a free-standing (210) slab of antipolar orthorhombic (Pbca) HfO2 with 8 cation layers (Miller indices referred to a 10.0 × 5.2 × 5.0 Å cell, clean surface) was studied in r2SCAN+rVV10 (remark: not checked against measurements; the k-mesh can miss a band edge), where its χ (bulk CBM, two-surface average) equals 1.47 eV.

Within r2SCAN+rVV10, an inhibitor layer of ethanol (bound by EtOH → C2H5O* + H*, opening a bond of the surface) on amorphous Si3N4 with 4.3 NH2 and 4.3 NH per nm² (1.16 nm² cell, 0.9 molecules per nm²) (remark: one patch of a glass that a learned potential made; sensitive to the site; the slab has a lower form; this layer may not form) is found to have a mean d(O-Si) of the bonds to the surface of 1.66 Å, a mean q_B of the largest adsorbed fragment of each molecule of -0.86 e and a shift in the slab cell's dipole moment on inhibitor coverage, relative to the uninhibited surface (positive end towards vacuum counted as positive) of -0.03 e Å.

Within rev-vdW-DF2, CCHCHCHCCHCH2CO* on Rh(111) (remark: this method missed its lab check) is found to have an E_f [CH4(g)/H2O(g)/H2(g) reference] of 7.32 eV.

pseudomorphic Ni/Pd(111) was studied in r2SCAN+rVV10 (remark: this method missed its lab check on wetting; the program warned about an electronic state; the slab's magnetism may be an artefact), where its energy per atom to add ML 3, referenced to strain-free bulk metal equals 0.36 eV.

Within ωB97M-V//ωB97X-D3(BJ), the TaI3 + I channel of gas-phase TaI4 dissociation (remark: not checked against measurements; includes a large, rough spin-orbit shift; a ground state's spin is unsure) is found to have a bond dissociation energy at 0 K of 2.97 eV.

Within HSE06, a nearest-neighbor V_O–Sn_Si pair in low quartz (silicon dioxide) (overall spin moment 0 μB when the defect charge is 0, 1 μB when it is -1) (remark: such values missed their lab check) is found to have a spectral width of the emission at T = 0 K (h⁺ capture, initial q = -1) of 0.59 eV.

Within r2SCAN, an O atom (bonded to 3 In and 1 Ga at 1.89 to 2.35 Å) in amorphous InGaZnO4 (cooled at 270 K/ps) (defect-free, quenched sample 1) (remark: such values missed their lab check; a learned potential made the glass) is found to have an oxygen-17 quadrupolar coupling C_Q of 1.94 MHz and an electric field gradient asymmetry parameter of 0.54.

Within transition-state theory on rev-vdW-DF2//r2SCAN+rVV10, the reaction [C4H10O3P]* + HfI4 → I* + [C4H10O3P]HfI3* at a full inhibitor layer of butylphosphonic acid (bound by BuPO3H2 → PC4H10O3* + ½ H2; 5.7 per nm²), less one molecule per cell, on bare Ru(0001) surface (1.57 nm² surface unit cell, gas-phase pressure of 10 Pa) (remark: not checked against measurements; a chelated product may be lower; from a constrained structure, not a true saddle; includes a rearrangement of the surface; the reference layer relaxed to a lower form; the top may be a constrained point on the way into the layer; with estimated vibrations) is found to have a log10 of the backward rate constant (s⁻¹) at 250 °C of -11.0.

An F atom (bonded to Ir of the surface; one of 2 alike) of reacted SF4 (split into F2OS (with O from the slab, on Ir) and 2 × F (on Ir)) on 0.25 ML O(fcc)/Ir(111)-(2×2) (adsorbed at an areal density of 0.98/nm²) was studied in r2SCAN on r2SCAN+rVV10 geometries (remark: other products may be lower), where its Bader atomic charge q(F) in the electronic ground state equals -0.58 e, its Q_Bader of F (final state, incl. core-hole charge) equals 0.00 e and its gain in QTAIM electron population of the adsorbate due to the core hole (exaggerates the charge transfer) equals 0.51.

Within r2SCAN, zirconium mononitride (space group Fm-3m, no. 225) is found to have a Bader charge of Zr (on the site beside 6 N) of 1.97 e and a Bader charge of N (on the site beside 6 Zr) of -1.97 e.

SiMe3(OH) adsorbed on bare Si(100), with buckled dimers (p(2×2)) (coverage 0.85 per nm², reacted: split into SiC3H9 (on Si) and OH (on Si), 1 Si-O bond opened) was studied in RPBE-D3//r2SCAN+rVV10 (remark: the same calculation in r2SCAN+rVV10 missed its lab check; other products may be lower), where its reactive adsorption energy relative to the gas-phase molecule (negative = exothermic) equals -1.97 eV.

Within r2SCAN+rVV10, an isolated W adatom on Mo(110) whose top layer contains In at a fraction of 1/4 (remark: not checked against measurements; the added element's arrangement is assumed) is found to have a hopping barrier along the easiest diffusion direction of 2.289 eV and an exchange diffusion barrier with a surface atom of 2.392 eV.

the gas-phase dissociation FeI2(CO)3⁺ (rearranged) → FeI2(CO)2⁺ (rearranged) + CO was studied in ωB97M-V//ωB97X-D3(BJ) (remark: not checked against measurements; a ground state's spin is unsure; spin-contaminated; lacks the spin-orbit correction), where its D(0 K) equals 0.19 eV.

Within DD-RSH-CAM, interstitial Mo in AlSb (space group F-43m) (remark: a lower state may be missing; spin-orbit coupling matters here, and is left out; less sure for a partly filled d or f shell; a charge may not be stable; this method missed its lab check) is found to have a double donor level (+/2+) above E_v of 0.15 eV and a double donor level (+/2+) below E_c of 1.65 eV.

Within r2SCAN+rVV10//rev-vdW-DF2, cyclo[C(O)CH2CHCHCHCHCHCH](ads) on Cu(111) (remark: the same calculation in rev-vdW-DF2 missed its lab check on binding energies) is found to have a ΔG of adsorption at 200 °C and a pressure of 10 Pa, harmonic adsorbate model of -0.53 eV, a ΔG of adsorption at 300 °C and a pressure of 10 Pa, harmonic adsorbate model of -0.23 eV and a ΔG of adsorption at 400 °C and a pressure of 10 Pa, harmonic adsorbate model of 0.05 eV.

Within r2SCAN, the Zr_Si defect in nickel monosilicide (space group Pnma, no. 62) (remark: not checked against measurements) is found to have a ΔE_f relative to the most stable Zr site (Ni-rich limit set by E_f = 0 for a native defect) of 0.00 eV, a ΔE_f relative to the most stable Zr site (Si-rich limit set by E_f = 0 for a native defect) of 1.34 eV and a relative formation energy of Zr (most stable site = 0) at chemical potentials midway between the two limits of 0.00 eV.

antiparallel-stacked bilayer PtS2 (AbC CbA) (under a normal load of 2 GPa, stacking sequence read from the bottom, uppercase = anion) was studied in LDA (remark: not checked against measurements), where its energy (enthalpy) with respect to AbC AcB stacking equals 236.29 meV per unit cell and its vertical distance between the nearest atomic planes of adjacent layers equals 3.337 Å.

Within PBEsol, perovskite-type SrTiO3 co-doped on the Ti sublattice with 1 Sc and 1 Nb per 4 formula units (minimum-energy configuration among those sampled, fully optimized, P1 symmetry, a ≤ b ≤ c in pseudocubic notation, monodomain, clamped-cell response at 0 K) (remark: the same calculation in r2SCAN+rVV10 missed its lab check; functionals disagree on how polar it is; the cell is polar, so this may be a frozen ferroelectric's response; omits the quantum motion that keeps real SrTiO3 non-polar) is found to have an average total (electronic + ionic) dielectric constant of 107, a static κ along the a axis of 79.1, a total (electronic + ionic) dielectric constant along b of 91.7 and a total (ionic + electronic) dielectric constant in the c direction of 150.

Within ωB97M-V//r2SCAN+rVV10, an inhibitor layer of methoxytrimethylsilane (bound by SiMe3(OMe) + H* → SiC3H9* + CH4O) on amorphous Al2O3 with 7.2 OH/nm² (surface cell area 1.11 nm²) (remark: r2SCAN+rVV10 missed its lab check on layers' densities and losses; one patch of a glass that a learned potential made; sensitive to the site; the slab has a lower form; this layer may not form) is found to have a ΔE_rxn per added molecule, 0 → 0.9 nm⁻² of -0.58 eV, a ΔE_rxn per added molecule, 0.9 → 1.8 nm⁻² of -0.60 eV, a ΔE_rxn per added molecule, 1.8 → 2.7 nm⁻² of -0.52 eV and a ΔE_rxn per added molecule, 2.7 → 3.6 nm⁻² of 0.07 eV.

Within B3LYP-D4/C-PCM with 12 explicit outer waters, the aqueous [Sn(C6H4O2)(H2O)2] complex (seesaw, singlet, ligand bound by 2 phenolic O; ligand, in any protonation state: catecholate) is found to have a mean bond length from Sn to the ligand's phenolic O of 2.165 Å, a mean bond length ⟨Sn–O_w⟩ of 2.575 Å, a number of solute–outer water hydrogen bonds with the solute as donor of 4 and a number of hydrogen bonds accepted from outer-sphere water molecules of 5.

As on O's site in wurtzite ZnO (space group P63mc) (charge -1) was studied in r2SCAN (remark: such values missed their lab check), where its oxygen 1s initial-state chemical shift in binding energy, referenced to the perfect lattice and averaged over the 6 atoms in the lower-valued of 2 distinct sets lying 3.4 Å from the centre of the defect equals -0.50 eV and its initial-state O 1s core-level binding energy shift relative to the pristine crystal, averaged over 4 atoms at 3.4 Å from the defect center (higher value of 2 inequivalent site types at that distance) equals -0.45 eV.

Within scalar-relativistic CCSD(T), an isolated neutral Y–I atom pair (lowest-lying state found, unrestricted orbitals) (remark: unlike r2SCAN's) is found to have a number of excess majority-spin electrons at a distance of 1.5 Å of 2 and a number of excess majority-spin electrons at a distance of 1.6 Å of 0.00.

Within rev-vdW-DF2, Pt(MeCp)Me3 adsorbed on bare Co(0001) (coverage 1.19 per nm², reacted: split into PtC7H10 (on Co) and 2 × CH3 (on Co), 5 Pt-C bonds opened) (remark: the same calculation in r2SCAN+rVV10 missed its lab check; other products may be lower) is found to have a reactive adsorption energy relative to the gas-phase molecule (negative = exothermic) of -2.15 eV.

CdTe (space group F-43m) (in shear on (111) along [11-2], other stresses relaxed) was studied in r2SCAN, where its stiffness of the softest long-wavelength acoustic mode at a shear strain of 45.5% equals 1.7 GPa.